DFT results

According to r2SCAN shifted to the HSE06 gap, Li2BeGeSe4 (I-4, #82) has an ordinary refractive index at 589 nm of 2.48 and a n_c(589 nm) of 2.53.